r²SCAN+rVV10 shifted to the HSE06 gap predicts that cubic Fr2ErAgBr6 (Fm-3m) has a photon energy hν at the 10 per micron onset of direct absorption of 5.11 eV, a 589 nm absorption coefficient due to k-conserving transitions of 0.00 per μm and an ideal solar cell efficiency η (thickness L = 0.5 μm, direct absorption) of 0.0 %. r²SCAN shifted to the HSE06 gap gives Bi12GeO20 (I23) a photon energy hν at the 10 per micron onset of direct absorption of 4.15 eV, a 589 nm absorption coefficient due to k-conserving transitions of 0.00 per μm and an ideal solar cell efficiency η (thickness L = 0.5 μm, direct absorption) of 0.0 %. r²SCAN shifted to the HSE06 gap predicts that cubic BaIn2O4 (Fd-3m) has a photon energy hν at the 10 per micron onset of direct absorption of 4.51 eV, a 589 nm absorption coefficient due to k-conserving transitions of 0.00 per μm and an ideal solar cell efficiency η (thickness L = 0.5 μm, direct absorption) of 0.8 %. r²SCAN shifted to the HSE06 gap predicts that TlNbF6 (Fm-3m) has a photon energy hν at the 10 per micron onset of direct absorption of 7.59 eV, a 589 nm absorption coefficient due to k-conserving transitions of 0.00 per μm and an ideal solar cell efficiency η (thickness L = 0.5 μm, direct absorption) of 0.0 %. r²SCAN+rVV10 shifted to the HSE06 gap gives vacancy-ordered double perovskite Cs2TiCl6 a photon energy hν at the 10 per micron onset of direct absorption of 3.88 eV, a 589 nm absorption coefficient due to k-conserving transitions of 0.00 per μm and an ideal solar cell efficiency η (thickness L = 0.5 μm, direct absorption) of 0.5 %. r²SCAN+rVV10 shifted to the HSE06 gap gives Cs2NaBiCl6 (Fm-3m) a photon energy hν at the 10 per micron onset of direct absorption of 4.97 eV, a 589 nm absorption coefficient due to k-conserving transitions of 0.00 per μm and an ideal solar cell efficiency η (thickness L = 0.5 μm, direct absorption) of 0.0 %. r²SCAN shifted to the HSE06 gap gives cubic KSrBiHfO6 (F-43m) a photon energy hν at the 10 per micron onset of direct absorption of 4.30 eV, a 589 nm absorption coefficient due to k-conserving transitions of 0.00 per μm and an ideal solar cell efficiency η (thickness L = 0.5 μm, direct absorption) of 0.0 %. r²SCAN shifted to the HSE06 gap predicts that cubic Li4FeH6 (Im-3m) has a photon energy hν at the 10 per micron onset of direct absorption of 4.69 eV, a 589 nm absorption coefficient due to k-conserving transitions of 0.00 per μm and an ideal solar cell efficiency η (thickness L = 0.5 μm, direct absorption) of 0.0 %.